Simulation summary

Compound, Symmetry, System, Functional, Remark, Result
gas-phase ion-pair formation e⁻ + Ir(OMe)2 → Ir(OMe)⁻ + OCH3⁺ (rearranged) + e⁻, -, -, B2GP-PLYP-D3(BJ)//ωB97X-D3(BJ), not checked against measurements; a ground state's spin is unsure; spin-contaminated, minimum energy thermochemically required for the reaction at 0 K 9.64 eV
amorphous Si3N4 with 4.3 NH2 and 4.3 NH per nm², -, "reaction Mo(CO)6 → MoC6O6(NH2)* (in which the surface's Si-N bond parts, with what it took from the surface in brackets) at a full inhibitor layer of butanal (bound by butanal → C4H8O*; 0.9 per nm²), 1.16 nm² cell, gas at 10 Pa", transition-state theory on ωB97M-V//r2SCAN+rVV10, "not checked against measurements; from a constrained structure, not a true saddle; its edge-sharing tetrahedra may be unusually reactive; one patch of a glass that a learned potential made; the slab has a lower form; with estimated vibrations", log10 of the rate constant from the adsorbed state in s⁻¹ at 250 °C -5.6
amorphous In-Ga-Zn oxide (In:Ga:Zn = 1:4:1), -, "O atom (bonded to 2 Ga and 1 Zn; 3.78 Å from the defect) at an O vacancy (charge +2; the missing O was bonded to 1 In and 2 Ga; nearest metals Ga at 2.1 Å, Ga at 2.3 Å, Ga at 2.5 Å, In at 2.9 Å and Ga at 2.9 Å)", LAK on r2SCAN geometries, such values missed their lab check; a learned potential made the glass, ¹⁷O NMR quadrupolar coupling parameter C_Q -5.36 MHz
a free-standing (0001) film of 4 cation layers cut from wurtzite (P63mc) AlN, -, "bare, faces named by its polarization as cut", r2SCAN+rVV10, "not checked against measurements; the film left that phase as it relaxed, and what it became depends on the search", "cation interlayer distance d_1,2, counted from the positive polar face 2.113 Å; cation interlayer distance d_2,3, counted from the positive polar face 2.211 Å; cation interlayer distance d_3,4, counted from the positive polar face 2.113 Å"
gaseous Sn(NH2)2, -, name: diamidotin, ωB97M-V//ωB97X-D3(BJ), -, cation energy change on optimisation from the neutral molecule's geometry -0.42 eV
gas-phase ion-pair formation e⁻ + ZrCp(OH)3 → Zr(OH)3⁺ + Cp⁻ + e⁻, -, -, B2GP-PLYP-D3(BJ)//ωB97X-D3(BJ), not checked against measurements, minimum energy thermochemically required for the reaction at 0 K 8.58 eV
Langmuir–Hinshelwood step Ti(C2H5)Cl3* + H* → TiCl3* + C2H6* on the Al-terminated (110) face of γ-TiAl, -, -, RPBE//rev-vdW-DF2, a much lower path may exist, barrier height from the separately adsorbed reactants 1.12 eV
reaction O2* → 2 O* on Ru/Si-terminated CsCl-type RuSi(110) precovered with 13.4 O per nm², -, 0.97 nm² cell, optB88-vdW//rev-vdW-DF2, "the same calculation in rev-vdW-DF2 missed its lab check on clean surfaces' barriers; the layer has a lower arrangement that the search missed; the surface itself rearranges; the layer rearranges into a higher form than its reference, and a lower one may exist; may include a further rebuilding of the surface; the path may rise further; any barrier to entering the layer is left out; only an estimate, as no saddle converged", transition-state energy referenced to the vapour-phase reactant -2.50 eV
amorphous SiO2 with 4.1 OH per nm², -, "band of the antisymmetric Si-O stretch of O bonded to C and Si (mixed with the skeletal bend at Si bonded to C and three O; one mode per cell) at the reacting site after the step O-H* + SiPh(OMe)3 → O-SiPh(OMe)2* + MeOH, 1.5 nm² cell", GGA-PBEsol, "not checked against measurements; one small patch, and a learned potential made the glass; the product may have lower forms", per-cell infrared absorption intensity for light polarized normal to the surface 40 km/mol
CHCC surface species on a NbSi2(10-12) slab with silicon termination, -, -, rev-vdW-DF2, the surface itself rearranges, Bader net charge Q_ads -2.13 e; adsorption-induced work function change at a coverage of one adsorbate per 1.53 nm² -0.20 eV; maximum harmonic vibrational wavenumber of the adsorbate 3006 cm^-1
α-AlF3(01-12) at its fivefold-coordinated site, -, "ligand transfer F* + Sn(acac)2 → acac* + SnF(acac), which hands acac to a top Al atom (originally bonded to 5 F), 1.92 nm² cell", r2SCAN+rVV10, this method missed its lab check on barriers; a higher saddle may lie on the way; a lower path may exist; the saddle covers only a later part of the step; the saddle covers only part of the step; the saddle may be that of another motion, "Ea,rev (from the adsorbed products) 0.69 eV"
MnP-type CoP, -, -, rev-vdW-DF2, not checked against measurements, "free energy of formation from the elements (solid Co + black phosphorus) at 200 °C, harmonic approximation -0.592 eV per atom; free energy of formation from the elements (solid Co + black phosphorus) at 300 °C, harmonic approximation -0.588 eV per atom; free energy of formation from the elements (solid Co + black phosphorus) at 400 °C, harmonic approximation -0.585 eV per atom"
bare Cu(111) slab, -, "(cyclopentadienyl)tris(dimethylamido)hafnium adsorbed on a full inhibitor layer of aniline (bound by aniline → C6H6N* + ½ H2; 5.4 per nm²), less one molecule per cell,, 1.48 nm² cell, gas at 10 Pa", transition-state theory on rev-vdW-DF2//r2SCAN+rVV10, not checked against measurements; with estimated vibrations, "log10 of the equilibrium site occupancy (fraction of sites) by the intact molecule at 250 °C, neglecting reactions -10.8"
Ga dangling bond (backed by three N) with added H near the interface of SiO2 on the polar faces of GaN, -, "0.7 Å into the GaN from interface 1, the Ga face, (0001), of GaN against SiO2", HISS, one site in one model; a metastable level in HSE06; a lower structure may be missing; the passivant doesn't stay bonded at the defect; the defect moves or rebonds away from this site; the same calculation in HSE06 missed its lab check, thermodynamic charge transition level ε(+1/0) referenced to the GaN valence band maximum 1.08 eV
gaseous Ru(PF3)3, -, name: tris(trifluorophosphine)ruthenium, r2SCAN-D4//ωB97X-D3(BJ), not checked against measurements; a ground state's spin is unsure, IP_vert 8.35 eV; adiabatic ionization energy 7.38 eV; vertical electron affinity (VEA) 1.88 eV; electron affinity E(optimized neutral) − E(optimized anion) 2.58 eV
the gas-phase dissociation TiClI⁻ → TiI + Cl⁻, -, -, ωB97M-V//ωB97X-D3(BJ), not checked against measurements; a ground state's spin is unsure, dissociation energy D_0 2.87 eV
t-Hf0.5Zr0.5O2:Nd (P42/nmc) with 12.5% Nd on the cation sublattice and 3.12% charge-compensating V_O on the O sublattice, -, "stress-free, one quasi-random Hf14Zr14Nd4O62 cell", HSE06 hybrid DFT, not checked against measurements; 4f levels left out, calculated energy band gap (counting any defect levels) 5.6 eV
Mg3Au, P-3c1, r2SCAN structure, r2SCAN meta-GGA, -, "product of bulk resistivity and electron mean free path for current along a, with constant mean free path 14.9 ×10⁻¹⁶ Ω m²; c-axis ρ₀λ figure of merit in the constant-mean-free-path approximation 20.3 ×10⁻¹⁶ Ω m²; resistivity-mean free path product ρλ in the constant-λ approximation (from the orientationally averaged conductivity) 16.3 ×10⁻¹⁶ Ω m²"
low-density a-InGaZnO4 model with ρ = 5.53 g·cm⁻³, -, "O atom (bonded to 1 In, 1 Ga and 1 Zn; 2.96 Å from the defect) at an O vacancy holding two H (charge 0; as two H on metals; the missing O was bonded to 2 In, 1 Ga and 1 Zn; nearest metals Ga at 1.7 Å, Zn at 2.1 Å, In at 2.5 Å, In at 2.8 Å and Ga at 2.9 Å)", LAK on r2SCAN geometries, such values missed their lab check; a learned potential made the glass, ¹⁷O NMR quadrupolar coupling parameter C_Q 5.16 MHz
formation of the TiHCl⁺/H⁻ ion pair in electron collisions with free TiH2Cl molecules, -, -, ωB97M-V//ωB97X-D3(BJ), not checked against measurements, minimum energy thermochemically required for the reaction at 0 K 9.54 eV
gas-phase dissociative ionization e⁻ + AcOEt → CH3C(O)OCH2 + CH3⁺ + 2 e⁻, -, parent molecule: ethyl acetate, B2GP-PLYP-D3(BJ)//ωB97X-D3(BJ), this method's mean absolute error is over its lab check's limit; a structure keeps a stray imaginary mode, minimum energy thermochemically required for the reaction at 0 K 13.47 eV
wurtzite AlN with Mg on 8.33% of the cation sites and V on 4.17% of the cation sites, -, "stress-free, one quasi-random Al42Mg4V2N48 cell", HSE06 hybrid DFT, the same calculation in r2SCAN+rVV10 missed its lab check, εxx^∞ (x ⊥ c) 4.37; out-of-plane optical dielectric constant (parallel to c) 4.56
bare (010)-oriented β-Ga2O3 surface, -, "C atom (in C5HF6O2; bonded to 3 F and C; C-F 1.31 to 1.42 Å, C-C 1.57 Å) of reacted hexafluoroacetylacetone (enol) (split into C5HF6O2 (on Ga and O) and H (on O)), coverage 0.73 per nm²", r2SCAN on r2SCAN+rVV10 geometries, "the surface is metastable, as it has a lower form; other products may be lower; less sure, as electrons probably drifted into a level that the hole pulls down", "Bader atomic charge q(C) in the core-hole final state, hole charge counted 0.93 e; adsorbate Bader electron gain in the core-hole state (overstates charge transfer) 0.23"
"Si-doped InP (F-43m, 6.1×10²⁰ cm⁻³, 3.12% of P sites substituted)", -, "periodic array of neutral dopants, at the undoped r2SCAN+rVV10 lattice, no spin-orbit coupling", TASK on r2SCAN geometries, not checked against measurements, height of the valence-band maximum (VBM) above the Fermi energy 0.160 eV; height of the conduction-band minimum (CBM) above the Fermi energy 1.901 eV